Calculated properties

[r2SCAN+rVV10] Sb₄Te₃ (No. 166): shear modulus = 22.0 GPa, E-modulus = 54.4 GPa, Poisson ratio = 0.23, ρ = 6.41 g cm⁻³, bulk modulus = 30.9 GPa, universal anisotropy index A^U = 2.3
[DFT (r2SCAN)] TaCo₄Al₃ (No. 139): shear modulus = 119 GPa, E-modulus = 297 GPa, Poisson ratio = 0.25, ρ = 8.47 g cm⁻³, bulk modulus = 198 GPa, universal anisotropy index A^U = 0.18
[DFT (r2SCAN)] LaMg₂Sn (No. 123): shear modulus = 36.0 GPa, E-modulus = 86.2 GPa, Poisson ratio = 0.20, ρ = 4.73 g cm⁻³, bulk modulus = 46.4 GPa, universal anisotropy index A^U = 0.48
[DFT (r2SCAN)] Ca₄ScPd₅ (No. 123): shear modulus = 26.5 GPa, E-modulus = 70.3 GPa, Poisson ratio = 0.33, ρ = 5.90 g cm⁻³, bulk modulus = 68.2 GPa, universal anisotropy index A^U = 0.16
[DFT (r2SCAN)] LaFeCuAl₅ (No. 44): shear modulus = 65.1 GPa, E-modulus = 158 GPa, Poisson ratio = 0.21, ρ = 4.66 g cm⁻³, bulk modulus = 91.0 GPa, universal anisotropy index A^U = 0.13
[DFT (r2SCAN)] Th2Ni17-type Y₂Zn₁₇: shear modulus = 62.1 GPa, E-modulus = 153 GPa, Poisson ratio = 0.23, ρ = 7.29 g cm⁻³, bulk modulus = 95.2 GPa, universal anisotropy index A^U = 0.03
[DFT (r2SCAN)] Zr2Pd9In (P4/mmm): shear modulus = 77.9 GPa, E-modulus = 204 GPa, Poisson ratio = 0.31, ρ = 10.9 g cm⁻³, bulk modulus = 175 GPa, universal anisotropy index A^U = 0.27
[DFT (r2SCAN)] Zr₂Ni₂Rh₄B (No. 139): shear modulus = 88.1 GPa, E-modulus = 233 GPa, Poisson ratio = 0.32, ρ = 9.79 g cm⁻³, bulk modulus = 222 GPa, universal anisotropy index A^U = 0.11